Computed values

compound & system & theory & remark & result \\
\hline
H/Si(111) & reaction H* + H* → H2(g) (recombinative desorption) at two neighbouring top atoms (Si-H and Si-H), A = 1.15 nm² per surface cell & HSE06-D3(BJ)//r²SCAN+rVV10 & not checked against measurements & reaction energy (to the separated products) 2.33 eV; reaction energy (to the adsorbed products, before desorption) 2.26 eV; desorption energy of the gaseous product 0.07 eV \\
gas-phase reaction Lu(OEt)3 → LuH(OEt)2 + MeCHO & - & ωB97M-V//PBE0-D3(BJ) & not checked against measurements & reaction enthalpy at 298 K 224.7 kJ/mol; Gibbs energy of reaction at 298 K and 1 bar 177 kJ/mol; Gibbs energy of reaction at 500 K and 1 bar 142 kJ/mol; Gibbs energy of reaction at 700 K and 1 bar 106 kJ/mol \\
the gas-phase ion-pair formation e⁻ + GaMeBr2 → GaMeBr⁺ + Br⁻ + e⁻ & - & ωB97M-V//ωB97X-D3(BJ) & not checked against measurements & thermochemical threshold energy at 0 K 7.32 eV \\
non-crystalline InGaZnO4 & O atom (neighbours Ga at 1.86 Å (which has 4 O), In at 2.15 Å (6 O), In at 2.16 Å (5 O); 2.57 Å from the defect) at interstitial H (charge -1; as H on metal; nearest metals Zn at 1.7 Å, Ga at 1.7 Å, Ga at 3.1 Å, In at 3.4 Å and In at 3.4 Å) & HSE06 on r²SCAN geometries & such values missed their lab check; a learned potential made the glass; usually not the lowest form at this charge; includes a lasting rearrangement of the glass & quadrupole coupling C_Q of ¹⁷O 3.97 MHz; field-gradient asymmetry η 0.45 \\
pristine Ru(0001) slab & band of the Mo-Cl stretch of Cl bonded to Mo and Ru (mixed with the Ru-Cl stretch of Cl bonded to Mo and Ru; one mode per cell) at the reacting site after the step MoO2Cl2 → MoOCl2* + O*, in-plane cell area of 1.0 nm² & r²SCAN+rVV10 & not checked against measurements; the product may have lower forms & infrared intensity (per cell, field normal to the surface) 2.4 km/mol \\
SiO2(101) (α-cristobalite, 4.9 F/nm²) & etch step (*O)2SiF2 + COF2(g) → (*O)SiF3 + *OCOF (COF2 breaking the Si-O back bond; once the site has reacted with 1 HF), simulation cell of 1.63 nm² & RPBE//r²SCAN+rVV10 & not checked against measurements & adsorption energy before reaction (negative if bound) 0.21 eV; reaction energy (from the separated reactants to the product) 0.71 eV; reaction energy (from the separated reactants to the product, at the best site found) 0.31 eV \\
bare molybdenum(110) versus amorphous SiO2, OH coverage 4.1 nm⁻² & initial uptake of tris(tert-butoxy)(hydroxy)silane with no inhibitor, p_precursor = 10 Pa & transition-state theory on optB88-vdW//r²SCAN+rVV10 (no better than guessing on published processes) & r2SCAN+rVV10 missed its lab check on sticking probabilities; first steps on ideal surfaces, not a film's selectivity; one patch of a glass that a learned potential made; the slab has a lower form; this approach missed its lab check on selectivity & log10 of the uptake rate on Mo(110) over that on SiO2 (150 °C) 0.0 \\
amorphous Al2O3 with 7.2 OH/nm² & reaction O-H* + MoO2Cl2 → O-MoO2Cl* + HCl at a full inhibitor layer of butylamine (bound by BuNH2 + OH* → C4H10N* + H2O; 3.6 per nm²), 1.11 nm² supercell, gas pressure 10 Pa & transition-state theory on r²SCAN+rVV10 & not checked against measurements; an unconfirmed saddle; one patch of a glass that a learned potential made; the separated products may be too high; the slab has a lower form; with estimated vibrations & log10 of the net rate per site in s⁻¹, ignoring competing reactions (250 °C) 2.5; log10 of the net rate per site in s⁻¹, ignoring competing reactions (400 °C) 1.8; log10 of the net rate per site in s⁻¹, ignoring competing reactions (550 °C) 1.4 \\
a-In–Ga–Zn–O with cation ratio In:Ga:Zn = 4:2:3 & O atom (bonded to 1 In and 2 Zn; 3.52 Å from the defect) at an O vacancy holding one H (charge +1; as H on metal; the missing O was bonded to 3 In; nearest metals In at 2.0 Å, In at 2.2 Å, In at 2.2 Å, Ga at 3.0 Å and Zn at 3.1 Å) & DFT (r2SCAN) & such values missed their lab check; a learned potential made the glass & quadrupole coupling C_Q of ¹⁷O 4.15 MHz; field-gradient asymmetry η 0.66 \\
layered hexagonal phase of GaN with a lutetium cation fraction of 16.7%, constrained to stay flat & Ga40Lu8N48 SQS supercell, one configuration, coherent with wurtzite (0001) at -2% biaxial strain & r²SCAN+rVV10 & - & mean Bader charge of Ga 1.64 e; mean Bader charge of Lu 1.97 e; mean Bader charge of N -1.70 e \\
surface-bound AlI2 on aluminum-terminated RuAl(100) & - & rev-vdW-DF2 & - & shortest bond from adsorbate Al to surface Al 2.58 Å; shortest bond from adsorbate I to surface Al 2.88 Å; longest Al-I bond length within the adsorbate 2.74 Å \\
MoOBr3 adsorbed on Mo/Si-terminated tetragonal MoSi2(110) & - & rev-vdW-DF2 & - & zero-point energy change on adsorption 0.02 eV; net Bader charge on the adsorbate -1.22 e; work function change on adsorption (one adsorbate per 1.25 nm²) 0.38 eV; highest harmonic wavenumber of the adsorbate 679 cm-1 \\
amorphous HfO2 with 6.7 OH per nm² & O atom (bonded to H and C; donating an H bond to O) of intact adsorbed acetylacetone (enol), coverage 0.84 per nm² & r²SCAN ΔSCF on r²SCAN+rVV10 geometries & its lab check passed, but had no case like this; one small patch, and a learned potential made the glass & core-level O 1s binding energy (from the vacuum level of the adsorbate-free surface, calibrated to one measured line) 538.58 eV; core-level O 1s binding-energy shift (relative to the substrate's own line) 4.23 eV; initial-state part of the O 1s shift (relative to the substrate's own line) 2.94 eV; final-state (screening) part of the O 1s shift (relative to the substrate's own line) 1.29 eV \\
bcc W(110) / one sheet of graphene / bcc W(110) junction & listed bottom to top, matched 8:11:8 in surface cells, largest strain 2%, twist angles 11° then 11° between close-packed rows of neighbouring layers, using the sheet's zigzag rows & vdW-DF-cx & the same calculation in r2SCAN missed its lab check; an idealized interface; a layer is distorted or partly rebuilt & work of adhesion (between the graphene and the upper W) 1.44 J/m² \\
substitutional Cu on the Ni site at the Σ5(310)[001] symmetric tilt grain boundary of CsCl-type NiAl & solute concentration per unit boundary area: 3.86 nm⁻² & PBEsol + Landauer transport & the same calculation in r2SCAN missed its lab check on pure metals' clean boundaries; may not be converged & specific resistance added to the clean boundary's 0.020 fΩ m²; specific resistance 0.576 fΩ m²; mean electron reflection probability 36.7 %; Landauer conductance per area 0.6374 ×10¹⁵ S/m² \\
the reaction SiHN(C(CH3)(NCH(CH3)2))(CH(CH3)2)* → iPr-amd* + SiH* on Co/Si-terminated CoSi(100) & iPr-amd: N,N'-diisopropylacetamidinate & RPBE//rev-vdW-DF2 & - & activation barrier from the adsorbed reactant 0.10 eV \\
the reaction CHCHCH* → C2H2* + CH* on Ni(111) & - & rev-vdW-DF2 & not checked against measurements & reaction energy (each species adsorbed separately) -0.28 eV \\
wurtzite-phase AlN (0001) layer between two grounded Si-terminated CoSi2 (111) contacts & film thickness 8 cation planes, fluorite CoSi2 electrodes strained to the film, sharp interfaces, single domain & RPBE on r²SCAN+rVV10 geometries & not checked against measurements; an electrode reconstructed & out-of-plane electric field in the film (negative if it opposes the polarization) 2.6 MV/cm \\
reaction Mo((CH3)3CN)2(N(CH3)2)2* → Mo(CH3C(CH2)(CH3)N)((CH3)3CN)(N(CH3)2)2* + H* on Mo(321) precovered with 5.4 Al per nm² & in-plane cell area 1.67 nm² & rev-vdW-DF2 & this method missed its lab check on clean surfaces' barriers; the clean surface was searched harder than the layer & energy of the transition state less that on the clean surface, both relative to the gas 1.84 eV \\
reaction Cu(iPr-amd)* → Cu* + iPr-amd* on Al-terminated θ-CuAl2(001) precovered with 15.9 Al per nm² & 1.83 nm² cell, iPr-amd: N,N'-diisopropylacetamidinate & harmonic transition-state theory on optB88-vdW//rev-vdW-DF2 & the same calculation in rev-vdW-DF2 missed its lab check on clean surfaces' barriers; the barrier may be too high, as the path starts above the reactants' lowest state; the saddle has no imaginary mode on a rigid slab; may be too fast, as any rise to the separated fragments isn't counted & log10 of the forward rate constant in s⁻¹ (200 °C) 9.6; log10 of the forward rate constant in s⁻¹ (300 °C) 10.2; log10 of the forward rate constant in s⁻¹ (400 °C) 10.7; log10 of the reaction probability per collision from the gas (300 °C) 0.0 \\
the gas-phase dissociative ionization e⁻ + CdS → Cd + S⁺ + 2 e⁻ & - & CCSD(T)//ωB97X-D3(BJ) & not checked against measurements & thermochemical threshold energy at 0 K 11.24 eV \\
NH2- and NH-covered beta-phase Si3N4(0001) (6.0 and 6.0 per nm², respectively) & C atom (in C9H17HfN2; bonded to 3 H and N; one of 4 alike) of the adsorbed product of the step N-H* + HfCp(NMe2)3 → N-Hf(C5H5)(NMe2)2* + HNMe2, adsorbed at an areal density of 0.67/nm² & r²SCAN ΔSCF on r²SCAN+rVV10 geometries & its lab check passed, but had no case like this; the product may have lower forms & core-level C 1s binding energy (from the vacuum level of the adsorbate-free surface, calibrated to one measured line) 289.78 eV \\
gaseous HfCl3(OiPr) & name: trichloro(isopropoxo)hafnium & ωB97M-V//ωB97X-D3(BJ) & - & change in the cation's energy on relaxing from the neutral's geometry -0.77 eV \\
Σ19 (532)[-111] symmetric tilt grain boundary in fcc Ir & - & PBEsol + spin-orbit coupling + Landauer transport & the same calculation in r2SCAN missed its lab check & specific resistance 0.648 fΩ m²; mean electron reflection probability 55.3 %; Landauer conductance per area 0.8525 ×10¹⁵ S/m² \\